Calculations on the reaction O-HfCl2(OH)* + H2O → O-HfCl(OH)2* + HCl (co-reactant's ligand exchange; following O-H* + HfCl4 → O-HfCl3* + HCl and then O-HfCl3* + H2O → O-HfCl2(OH)* + HCl; the grafted Hf is bonded to one O and one OH of the surface) on α-cristobalite SiO$_2$(101) with 4.9 single Si-OH groups per nm² (1.63 nm² supercell) with transition-state theory on RPBE//r²SCAN+rVV10 (remark: r2SCAN+rVV10 missed its lab check on barriers; the products lie above the transition state) yield a common logarithm of the barrier-crossing frequency per free site, in s⁻¹, from the gas at 1 Torr and 100 °C of -2.8, a common logarithm of the barrier-crossing frequency per free site, in s⁻¹, from the gas at 1 Torr and 200 °C of -1.6, a common logarithm of the barrier-crossing frequency per free site, in s⁻¹, from the gas at 1 Torr and 300 °C of -0.9, a common logarithm of the barrier-crossing frequency per free site, in s⁻¹, from the gas at 1 Torr and 400 °C of -0.3, a lg(k/s⁻¹), adsorbed state → TS, at 100 °C of 3.6 and a lg(k/s⁻¹), adsorbed state → TS, at 200 °C of 5.8.
Calculations on a periodic stack of TiO$_2$ and ZrO$_2$ (001) layers sharing one rutile lattice (period of 3 + 3 cation planes, relaxed to zero stress, Amm2 symmetry, axes referred to ideal rutile with a ≤ b) with DFT-LDA (remark: the same calculation in r2SCAN+rVV10 missed its lab check; the cell is polar, so this may be a frozen ferroelectric's response; undoped rutile TiO2 comes out much too soft) yield an a-axis soft-mode frequency of 67 cm^-1, a frequency of the soft mode polarized along b of 67 cm^-1, a frequency of the soft mode polarized along c of 109 cm^-1, a proportion of the ionic dielectric response along a arising from the soft phonon of 0.49, a soft-mode fraction of the ionic dielectric constant along b of 0.49 and a c-axis soft-mode contribution normalized to the c-axis ionic dielectric constant of 0.19.
With ωB97M-V//PBE0-D3(BJ), we obtain for the gas-phase reaction MoCl5 + NH3 → MoCl4(NH2) + HCl (remark: not checked against measurements; the barrier from the reactants' complex may be much higher) an enthalpy of activation, ΔH‡, at T = 298 K for a single step, with separated reactants as the zero of enthalpy of 21.1 kJ mol⁻¹, a Δ‡G (one step, 298 K, 1 bar, from separated reactants) of 65 kJ mol⁻¹, a Δ‡G (one step, 500 K, 1 bar, from separated reactants) of 96 kJ mol⁻¹ and a Δ‡G (one step, 700 K, 1 bar, from separated reactants) of 127 kJ mol⁻¹.
Calculations on an In atom (bonded to 7 O at 2.06 to 2.44 Å) in a-In-Ga-O (cation ratio In:Ga = 2:1) (sample 2, generated by quenching, no defect introduced) with r²SCAN (remark: such values missed their lab check, which had only other elements; a learned potential made the glass) yield a ¹¹⁵In quadrupolar coupling constant C_Q of -275 MHz and a quadrupole asymmetry parameter η of 0.81.
Calculations on a C atom (bonded to H and 2 C; one of 5 alike) of intact adsorbed aniline on clean α-Al$_2$O$_3$(0001) (0.73 nm⁻² coverage) with PBEsol ΔSCF on r²SCAN+rVV10 geometries (remark: not checked against measurements) yield a core-level C 1s binding-energy shift (relative to C bonded to H and 2 C in gaseous aniline, 1.39 and 1.39 Å from its heavy neighbours) of 0.99 eV.
With r²SCAN+rVV10, we obtain for wurtzite GaN with Zn on 4.17% of the cation sites and Sn on 4.17% of the cation sites (stress-free, one quasi-random Ga44Zn2Sn2N48 cell, single domain) (remark: not checked against measurements) a piezoelectric stress coefficient e$_{33}$ of 0.83 C m⁻², a piezoelectric stress coefficient e$_{31}$ of -0.46 C m⁻², a piezoelectric stress coefficient e$_{15}$ of -0.32 C m⁻² and a piezoelectric modulus e$_{31}$,f of a laterally clamped film of -0.67 C m⁻².
With ωB97M-V//PBE0-D3(BJ), we obtain for the gas-phase reaction TiCl3(OMe) → TiCl2(OMe) + Cl a bond dissociation enthalpy (BDE) at 298 K of 368.6 kJ mol⁻¹, a G(products) − G(reactants) at 298 K and 1 bar of 321 kJ mol⁻¹, a G(products) − G(reactants) at 500 K and 1 bar of 289 kJ mol⁻¹ and a G(products) − G(reactants) at 700 K and 1 bar of 257 kJ mol⁻¹.
With ωB97M-V/SMD//B3LYP-D4, we obtain for the Si–C bond-breaking reaction of Si(OH)$_3$-CH(SiH$_3$)$_2$ (a cluster modeling SiC or SiCO) with HF$_2$⁻ in water (3 extra explicit H2O, [etchant] = 1 M, associative pathway) (remark: this method missed its lab check) an effective activation Gibbs energy at 25 °C (maximum rise above the lowest preceding minimum, reactants included) of 118.0 kJ mol⁻¹, a log₁₀(k$_{TST}$/s⁻¹) per bond (25 °C, [etchant] = 1 M) of -7.9 and a common logarithm of the per-bond second-order rate constant k$_2$ in L mol⁻¹ s⁻¹ (Eyring theory, 25 °C, infinite dilution) of -7.9.
With PBE0-D3(BJ)//ωB97X-D3(BJ), we obtain for the reaction Os(OH)(g) → Os(g) + OH(g) (remark: not checked against measurements; includes a large, rough spin-orbit shift) a bond dissociation energy at 0 K of 3.71 eV.
With ωB97M-V//ωB97X-D3(BJ), we obtain for the gas-phase dissociative ionization e⁻ + ZnCl2(NMe3) → ZnCl2⁺ + NMe3 + 2 e⁻ (remark: not checked against measurements) a thermochemical reaction threshold ΔE(0 K) of 12.80 eV.
With PBE0-D3(BJ)//ωB97X-D3(BJ), we obtain for the gas-phase ion-pair formation e⁻ + RuMe(CO) → Ru(CO)⁺ + CH3⁻ + e⁻ (remark: not checked against measurements) a thermochemical reaction threshold ΔE(0 K) of 9.94 eV.
With r²SCAN with half a core hole, we obtain for an O atom (neighbours Zn at 1.94 Å (which has 4 O), Zn at 1.96 Å (4 O), In at 2.00 Å (4 O); 3.72 Å from the defect) at an O vacancy (charge 0; the missing O was bonded to 1 In, 1 Ga and 1 Zn; nearest metals Zn at 1.7 Å, In at 1.7 Å, Ga at 2.8 Å, In at 3.1 Å and Ga at 3.3 Å) in low-density amorphous InGaZnO$_4$ (5.24 g/cm³) (remark: such values missed their lab check; a learned potential made the glass) an O K-edge XANES onset shift (same atom, with defect minus without) of -0.53 eV and an O K-edge XAS centroid shift vs. the same atom in the defect-free structure of 0.19 eV.
With r²SCAN, we obtain for an O atom (bonded to 3 In and 1 Zn; 3.73 Å from the defect) at an O vacancy holding one H (charge +1; as H on metal; the missing O was bonded to 3 In; nearest metals In at 2.0 Å, In at 2.1 Å, In at 2.8 Å, In at 3.3 Å and In at 3.7 Å) in a-In-Zn-O (cation ratio In:Zn = 2:1) (remark: such values missed their lab check; a learned potential made the glass) a C_Q(¹⁷O) of 2.56 MHz and a quadrupole asymmetry parameter η of 0.35.
Calculations on an O atom (bonded to 1 In, 1 Ga and 1 Zn at 1.83 to 2.12 Å) in amorphous indium gallium zinc oxide with an atomic ratio of In:Ga:Zn = 4:1:1 (sample 1, generated by quenching, no defect introduced) with r²SCAN (remark: such values missed their lab check; a learned potential made the glass) yield a C_Q(¹⁷O) of 4.61 MHz and a quadrupole asymmetry parameter η of 0.47.
Calculations on a surface W atom (bonded to 10 W, and to C and W of the adsorbate; level with the adsorbate-free surface's top heavy atom; one of 2 alike) beside the adsorbed product of the step W(CO)6 → W(CO)5* + CO* on pristine W(110) (0.88 nm⁻² coverage) with r²SCAN ΔSCF on r²SCAN+rVV10 geometries (remark: its lab check passed, but had no case like this; the product may have lower forms) yield a W 4f7/2 core-level binding energy (CLBE, Fermi-level reference, aligned to one measured peak) of 31.18 eV, a W 4f7/2 BE shift from the substrate signal of -0.21 eV, an initial-state part of BE(W 4f7/2) − BE(substrate W 4f7/2) of -0.14 eV and a final-state contribution to the W 4f7/2 core-level shift relative to the substrate peak of -0.07 eV.
Calculations on sphalerite-structure GaN:(Zn,Ti) with 12.5 at.% Zn and 12.5 at.% Ti relative to all cations (σ = 0, single SQS configuration, Ga$_{36}$Zn$_6$Ti$_6$N$_{48}$) with r²SCAN+rVV10 yield a mean Bader charge on Ga atoms of 1.65 e, a mean Bader charge on Ti atoms of 2.03 e, a mean Bader charge on Zn atoms of 1.11 e and a mean Bader charge on N atoms of -1.63 e.
Calculations on the reaction Mo(N(CH3)2)3(NH2)* → Mo(N(CH3)2)3(NH)* + H* on Mo/N-terminated β-Mo2N(001) with harmonic transition-state theory on rev-vdW-DF2 (remark: this method missed its lab check on barriers) yield a log10(k$_f$/s⁻¹) at 200 °C of 5.4, a log10(k$_f$/s⁻¹) at 300 °C of 6.8, a log10(k$_f$/s⁻¹) at 400 °C of 7.7 and a log10 of the reverse rate constant in s⁻¹ at 300 °C, per site at unit coverages of 0.9.
With r²SCAN molecular dynamics, we obtain for one impact of a neutral 14.3 eV Xe atom on bare Pt(111) surface (45° off-normal incidence, aimed along a line 1.40 Å from one top-layer Pt atom and 1.12 Å from another, substrate temperature 0 K, depths relative to the highest substrate atom, negative above it) (remark: one trajectory, not a mean) a shortest projectile–atom distance in the 1.3 fs snapshot of 4.42 Å, a shortest projectile–atom distance in the 16.5 fs snapshot of 3.90 Å, a shortest projectile–atom distance in the 30.6 fs snapshot of 3.47 Å, a shortest projectile–atom distance in the 44.8 fs snapshot of 3.13 Å, a shortest projectile–atom distance in the 59 fs snapshot of 2.80 Å and a shortest projectile–atom distance in the 73.7 fs snapshot of 2.42 Å.
Calculations on initially bare Ni(111), after adsorbing 6.4 S per nm² (0.62 nm² cell) with r²SCAN+rVV10 (remark: its electronic state is in doubt; this method missed its lab check on level shifts) yield a work function Φ of 5.72 eV and a work-function difference, modified minus unmodified surface of 0.78 eV.
Calculations on the gas-phase dissociation AlMeCl2⁻ → AlCl2 + CH3⁻ with ωB97M-V//ωB97X-D3(BJ) (remark: not checked against measurements) yield a dissociation energy at 0 K of 4.30 eV.
Calculations on Li2RhIn (F-43m) (r2SCAN structure) with r²SCAN + Boltzmann transport with a constant relaxation time (remark: this method missed its lab check on Hall coefficients for a constant mean free path; the mean Hall coefficient's sign depends on the scattering that is assumed) yield an ordinary Hall coefficient R$_0$ in the weak-field limit at 295 K (negative for electron-like carriers) of 0.429 ×10⁻¹⁰ m³/C.
Calculations on the point defect Ti$_{\mathrm{Hf}}$ in HfZrO$_4$ (No. 7) (polar orthorhombic phase, Hf and Zr in alternate (001) planes, charge +2, spin 1, about C1 symmetry, nucleus: Zr with 7 O at 2.10 to 2.23 Å, 2.19 Å from the atom with the most spin) with r²SCAN on HSE06 geometries (remark: a lower, rearranged state exists) yield an integrated spin magnetization in the atom's Voronoi volume of -0.014 electrons.
With HSE, we obtain for the point defect In$_{\mathrm{Be}}$ in wurtzite BeO (No. 186) (remark: this method missed its lab check on levels) an emission linewidth at room temperature for hole capture by the 0 charge state of 0.85 eV.
Calculations on a Zn atom (neighbours O at 1.97, 1.97, 1.98 and 2.03 Å; nearest metal Ga at 2.91 Å; 4.94 Å from the defect) at an O vacancy (charge +1; the missing O was bonded to 1 In, 1 Ga and 1 Zn; nearest metals Ga at 1.8 Å, Zn at 1.9 Å, In at 2.4 Å, Zn at 3.3 Å and Zn at 3.4 Å) in amorphous indium gallium zinc oxide with an atomic ratio of In:Ga:Zn = 2:1:2 with r²SCAN (remark: a learned potential made the glass; this form is never the stable one in HSE06) yield a s-orbital spin population in the atom's PAW sphere of 0.004 electrons, a p-orbital spin population in the atom's PAW sphere of 0.003 electrons and a d component of the site-projected spin magnetisation (PAW sphere) of 0.003 electrons.